{"compound": "TiNi2Cu", "space_group": "P4/mmm", "method": "LDA", "remark": "doubtful: it includes the strain energy of another functional's geometry", "formation enthalpy [eV atom⁻¹]": -0.31}
{"compound": "Zn5S2SeTe2", "space_group": "C2/m", "method": "r2SCAN+rVV10", "volume per atom [Å^3/atom]": 19.7}
{"compound": "ordered GaSb0.2As0.8", "space_group": "I-4", "method": "MACE-MPA-0 (machine-learned potential)", "polycrystalline shear modulus in the Voigt-Reuss-Hill approximation [GPa]": 29.15, "Hill-averaged Young's modulus [GPa]": 74.57, "elastic constant C11 [GPa]": 87.84, "elastic constant C12 [GPa]": 36.04, "elastic constant C13 [GPa]": 45.35, "elastic constant C33 [GPa]": 77.15}
{"compound": "Ti2W", "space_group": "I4/mmm", "system": "+1.5% biaxial strain in the (001) plane", "method": "EAM (force field)", "wavenumber of the lowest-lying optical phonon at the Brillouin zone centre (negative if imaginary) [cm⁻¹]": 182.8}
{"compound": "SnS", "space_group": "Cmc2_1", "system": "at 4 GPa", "method": "PBEsol on HSE06 bands + spin-orbit coupling", "directionally averaged electron mobility at 300 K [cm² V⁻¹ s⁻¹]": 289.1, "300 K hole mobility μp, avg. over crystal directions [cm² V⁻¹ s⁻¹]": 732.9, "measured": "SnS (Pnma): electron mobility = 92 cm²/(V s) (single crystal, 1.7e+18 carriers per cm³, 298 K, n-type, S-deficient SnS1-x (Sn:S about 1:0.96)), hole mobility = 90 cm²/(V s) (single crystal, 1e+18 carriers per cm³, 300 K, p-type)"}
{"compound": "Ir2GaAl", "space_group": "P4/mmm", "method": "r²SCAN", "density of states within about 0.2 eV of the Fermi energy [states/eV per atom]": 0.361, "average band velocity magnitude at EF [10⁵ m/s]": 3.374, "polycrystalline shear modulus in the Voigt-Reuss-Hill approximation [GPa]": 71.32, "Hill-averaged Young's modulus [GPa]": 195.4, "elastic constant C11 [GPa]": 298.7, "elastic constant C12 [GPa]": 229.7}
{"compound": "Rb2Li2SiO4", "space_group": "C2/m", "method": "optB88-vdW", "volume per atom [Å^3/atom]": 12.1}
{"compound": "ordered InAs0.8Sb0.2", "space_group": "R3m", "system": "+1.5% uniaxial strain along [11-20], other dimensions held", "method": "r²SCAN", "strain energy Es [meV/atom]": 1.815, "σ_uniaxial (tensile > 0) [GPa]": 1.331}
{"compound": "Na2CuAsTe4", "space_group": "I-42m", "method": "MACE-MPA-0 (machine-learned potential)", "remark": "without LO-TO splitting", "maximum zone-center phonon frequency (no LO-TO splitting) [cm⁻¹]": 183}
{"compound": "LiScIrAs", "space_group": "F-43m", "method": "r²SCAN", "density of states within about 0.2 eV of the Fermi energy [states/eV per atom]": 0.048}
{"compound": "ordered Mo0.5W0.5N", "space_group": "P-6m2", "method": "r2SCAN+SOC", "density of states within about 0.2 eV of the Fermi energy [states/eV per atom]": 0.651, "average band velocity magnitude at EF [10⁵ m/s]": 4.692}
{"compound": "fluorite-type PtAl2", "space_group": "Fm-3m", "system": "+1.2% uniaxial strain along [111]", "method": "rVV10+SOC", "theoretical E_gap [eV]": 0.00, "measured": "unstrained PtAl2 (Fm-3m): band gap = 0 eV (a metal, no gap)"}
{"compound": "BeH2", "space_group": "I-42d", "system": "-3.6% uniaxial strain along [100]", "method": "HSE", "theoretical minimum direct band gap [eV]": 7.059}
{"compound": "Ti2Mo2GeSi", "space_group": "P4mm", "method": "r²SCAN", "density of states within about 0.2 eV of the Fermi energy [states/eV per atom]": 0.620, "isotropically averaged Drude plasma energy [eV]": 4.338, "ωp (basal plane) [eV]": 4.881, "ωp ∥ c [eV]": 2.967, "⟨ρλ⟩ (orientational average) [10⁻¹⁶ Ω m²]": 11.54, "ab-plane ρ × λ [10⁻¹⁶ Ω m²]": 9.520}
{"compound": "LaYAgZn", "space_group": "F-43m", "method": "mBEEF", "formation enthalpy [eV atom⁻¹]": -0.36}
{"compound": "VO2", "space_group": "P63/mmc", "method": "PBEsol+DMFT", "largest long-lived d-shell local moment in the paramagnetic state [μB]": 0.449, "max. instantaneous d moment [μB]": 1.596, "effective mass enhancement": 1.661}
{"compound": "Zr2TiSe6", "space_group": "C2/m", "method": "HSE", "remark": "doubtful", "theoretical E_gap [eV]": 0.65}
{"compound": "SrCu2O3", "space_group": "Pmmn", "method": "r²SCAN", "volume per atom [Å^3/atom]": 13.2}
{"compound": "GaAl2BP4", "space_group": "R3m", "system": "-1.2% biaxial strain in the (0001) plane", "method": "GGA-PBEsol", "wavenumber of the lowest-lying optical phonon at the Brillouin zone centre (negative if imaginary) [cm⁻¹]": 72.90}
{"compound": "VWN2", "space_group": "Pmm2", "method": "r²SCAN", "polycrystalline transverse sound velocity [km/s]": 4.551, "Debye temperature ΘD from the average sound velocity [K]": 710.6}
{"compound": "Sn3Se2Te", "space_group": "P21/m", "method": "MACE-MPA-0 (machine-learned potential)", "bulk modulus [GPa]": 41}
{"compound": "TiPtNiZn", "space_group": "I-4m2", "system": "-1.5% uniaxial strain along [100]", "method": "SevenNet-0 (machine-learned potential)", "volume per atom [Å^3/atom]": 14.0}
{"compound": "LaCuHfS4", "space_group": "Imma", "method": "GGA-PBEsol", "bulk modulus [GPa]": 61}
{"compound": "CaPbSeO6", "space_group": "P312", "method": "GGA-PBEsol", "formation enthalpy [eV atom⁻¹]": -1.32}
{"compound": "WCu2Ag", "space_group": "P4/mmm", "method": "HSE", "formation enthalpy [eV atom⁻¹]": 0.32}
{"compound": "ScTiMn4", "space_group": "F-43m", "method": "r²SCAN", "remark": "doubtful", "density of states within about 0.2 eV of the Fermi energy [states/eV per atom]": 0.445, "DOS spin polarization near EF [%]": 54.25, "elastic constant C11 [GPa]": 248.5, "elastic constant C12 [GPa]": 116.6, "elastic constant C44 [GPa]": -191.7, "maximum spin magnetic moment on a single atom [μB]": 1.451}
{"compound": "ordered Cs0.25K0.75H", "space_group": "I4/mmm", "method": "r²SCAN", "directional harmonic mean hole mass ⟨1/mh*⟩⁻¹ [m₀]": 0.951}
{"compound": "ZnHgGe2O6", "space_group": "R3", "method": "r²SCAN", "wavenumber of the lowest-lying optical phonon at the Brillouin zone centre (negative if imaginary) [cm⁻¹]": 102.4}
{"compound": "NbWGe2Si2", "space_group": "C2/m", "method": "PET-MAD-S 1.6 (machine-learned potential)", "bulk modulus [GPa]": 164}
{"compound": "InGa2S2Se", "space_group": "Cm", "method": "r2SCAN+D3(BJ)", "average electron effective mass [m₀]": 0.30}
{"compound": "K3AuS2", "space_group": "R-3c", "method": "LDA", "formation enthalpy [eV atom⁻¹]": -1.09}
{"compound": "RbAgZnS2", "space_group": "C2/c", "method": "PBEsol+D3(BJ)", "remark": "doubtful: it includes the strain energy of another functional's geometry", "formation enthalpy [eV atom⁻¹]": -0.80}